Simulation summary

| Compound | Symmetry | Case | Theory | Remark | Result |
|---|---|---|---|---|---|
| monoclinic ZrO2 | P2_1/c | point defect Bi_Zr, net magnetization 0 μB (q = +1), 1 μB (q = 0) | HSE06 hybrid DFT | one charge is never the lowest (negative U); the host also self-traps holes; such energies were too low in their lab check | vertical emission energy if radiative (hole capture at charge 0) 1.08 eV; vertical photoionization energy (hole release from charge +1) 3.24 eV |
| GaN | - | As_N-Li_i pair, energetically preferred configuration in each charge state | HSE06 hybrid DFT | the pair may not be bound; not checked against measurements | change in formation energy at a hydrostatic volume change of -1.5% (charge +2, Fermi level at the valence band top) 418 meV; change in formation energy at a hydrostatic volume change of +1.5% (charge +2, Fermi level at the valence band top) -407 meV; change in formation energy at -2% biaxial strain in the (001) plane (charge +2, Fermi level at the valence band top) 898 meV; change in formation energy at +2% biaxial strain in the (001) plane (charge +2, Fermi level at the valence band top) -737 meV; change in formation energy at -1% strain under uniaxial stress along [100] in the most favourable orientation (charge +2, Fermi level at the valence band top) 193 meV; change in formation energy at +1% strain under uniaxial stress along [100] in the most favourable orientation (charge +2, Fermi level at the valence band top) -103 meV |
| outward N transport at the C49-TiSi2(021) surface terminated by Si | - | axes a < c < b, the most weakly bound atom of an adsorbed layer of 9.8 N atoms/nm² (8 per cell), with the others left on the surface, from its most stable site up to 2.37 Å deep to that on the surface | BEEF-vdW on rescaled rev-vdW-DF2 geometries | not checked against measurements; the real surface would probably be partly covered by its own adatoms; the layer reconstructs the surface, and other reconstructions may be lower; a whole plane shifted sideways, so it may depend on the slab's size; a lower route may have been missed; the highest saddle may be that of a move along the surface | overall barrier (without zero-point energy) 0.72 eV |
| clean GaP(110) surface | - | reaction AsH2C(CH3)3(g) → AsHC(CH3)3* + H* (dissociative adsorption; AsHC(CH3)3 goes to the Ga atom and H to the P atom) at two bonded surface atoms (bare Ga and bare P), lateral cell size 1.25 nm² | r2SCAN+rVV10 | charges from the smooth valence density | total Bader charge of the atoms that came from the gas (at the transition state) 0.00 e; total Bader charge of the atoms that came from the gas (with the products adsorbed) -0.59 e |
| Si vacancy near the interface in a HfO2/SiO2/Si(001) stack | - | 4.4 Å into the silicon beneath its SiO2-covered top (001) surface (interface 1), position bonded to 4 Si | HSE06 hybrid DFT | one site in one model; a nearby site is lower; a lower state of another sort isn't counted; the defect moves or rebonds away from this site; this method missed its lab check; includes rebonding | vertical level above valence band of Si (charge -1 to -2) 1.18 eV; relaxation energy after the vertical transition (charge -1 to -2) 0.21 eV; vertical level above valence band of Si (charge -2 to -1) 0.74 eV; relaxation energy after the vertical transition (charge -2 to -1) 0.23 eV; mass-weighted displacement ΔQ between the charge states (-1/-2) 8.3 amu^½ Å |
| Fe_Mo with an adjacent Te vacancy in freestanding single-layer 2H-MoTe2 | - | - | r2SCAN+rVV10 | - | most stable charge with Fermi level in mid gap 0.00 e |
| wurtzite BeO | P63mc | F on O's site next to F on O's site, charge -2 | r2SCAN meta-GGA | such values missed their lab check | initial-state O 1s binding-energy shift from the perfect crystal (one atom 2.5 Å from the defect's centre, the lower in value of 2 sorts there) -2.02 eV; initial-state O 1s binding-energy shift from the perfect crystal (one atom 2.5 Å from the defect's centre, the higher in value of 2 sorts there) -1.69 eV; initial-state O 1s binding-energy shift from the perfect crystal (one atom 2.7 Å from the defect's centre) -1.33 eV; initial-state O 1s binding-energy shift from the perfect crystal (one atom 3.2 Å from the defect's centre) -1.24 eV; initial-state O 1s binding-energy shift from the perfect crystal (one atom 3.3 Å from the defect's centre) -1.16 eV; initial-state O 1s binding-energy shift from the perfect crystal (one atom 3.5 Å from the defect's centre, the lower in value of 2 sorts there) -2.20 eV |
| RhSi | Pnma | P on Si's site near Si on Rh's site | RPBE | not checked against measurements | formation energy relative to that of P on Rh's site -0.17 eV |
| 2H-MoTe2 (P63/mmc) with Ta on 4.17% of the Mo sites (5.4×10²⁰ cm⁻³) | - | bulk layered crystal, periodic array of neutral dopants, at the undoped r2SCAN+rVV10 lattice, no spin-orbit coupling | HSE06 on r2SCAN+rVV10 geometries | not checked against measurements; the sampled k-points may miss some valleys | Fermi level below the valence band edge 0.122 eV; Fermi level below the conduction band edge 1.264 eV |
| α-quartz SiO2(0001) slab carrying 9.7 geminal silanols per nm², onto which 5.6 HCl per nm² were placed | - | one impact of a neutral 25 eV Ar atom, incident along the normal, on a line that passes 1.41 Å from Cl 2.6 Å above the top and 1.92 Å from H 2.7 Å above the top, slab at 0 K, at the moment of the greatest force on the projectile | RPBE on r2SCAN geometries | not checked against measurements; one trajectory, not a mean | potential energy (relative to the slab at rest and the projectile far away) 5.89 eV |
| Nb(CH3)3Cl2* → Nb(CH3)3Cl* + Cl* on H-precovered, Si-terminated NbSi2(10-12) (9.8 H/nm²) | - | lateral cell area: 1.53 nm² | r2SCAN+rVV10//rev-vdW-DF2 | the same calculation in rev-vdW-DF2 missed its lab check on clean surfaces' barriers; the saddle has no imaginary mode on a rigid slab; the surface itself rearranges; the layer rearranges into a higher form than its reference, and a lower one may exist | energy of the transition state relative to the gas-phase reactant -0.29 eV; energy of the transition state less that on the clean surface, both relative to the gas 1.12 eV |
| alpha-CaF2 | - | point defect V_Ca, net magnetization 1 μB (q = -1), 0 μB (q = -2) | DD-r2SCAN | one vibration describes it poorly; such barriers missed their lab check, and real ones can be far lower | classical capture barrier from the configuration-coordinate curves (electron capture at charge -1) 1.44 eV; Marcus capture barrier (electron capture at charge -1) 2.24 eV; Marcus capture barrier (hole capture at charge -2) 0.02 eV |
| amorphous oxide of In and Ga in the atomic ratio 1:2 | - | O atom (bonded to 1 In and 2 Ga; 2.38 Å from the defect) at an O vacancy (charge 0; the missing O was bonded to 3 Ga; nearest metals Ga at 1.5 Å, In at 2.2 Å, Ga at 2.8 Å, Ga at 2.9 Å and Ga at 3.4 Å) | r2SCAN meta-GGA | not checked against measurements; a learned potential made the glass; with the core hole its sign may differ | initial-state O 1s binding-energy shift (relative to its element's mean in the defect-free film) 0.22 eV; initial-state O 1s binding-energy shift (relative to the same atom without the defect) -0.06 eV |
| reaction Ru(hfac)2(CO)2* → Ru(hfac)2(CO)* + CO* on Ru(0001) precovered with 12.6 Si per nm² | - | 1.59 nm² cell, hfac: hexafluoroacetylacetonate | rev-vdW-DF2 | this method missed its lab check on clean surfaces' barriers; an adsorbed state may be short-lived; the layer has a lower arrangement that the search missed; the surface itself rearranges; the search may have missed a lower arrangement of the layer | activation barrier from the adsorbed reactant 0.99 eV |
| diamond cubic Si | Fd-3m | Ge on Si's site next to N on Si's site, net spin 1 μB at charge 0 and 0 μB at charge -1 | HISS + one-dimensional multiphonon theory with HSE06 coupling | from an extrapolated curve; other routes probably dominate; such values missed their lab check badly, and real capture can be far faster | direct multiphonon capture cross-section at 300 K (hole capture at charge -1) 3.4e-20 cm² |
| the reaction acac* → CH3C(CH)O* + CH3CO* on Al/Cu-terminated η2-CuAl(001) (axes b < c < a) | - | acac: acetylacetonate | rev-vdW-DF2 | not checked against measurements | reaction energy (each species adsorbed separately) 0.01 eV |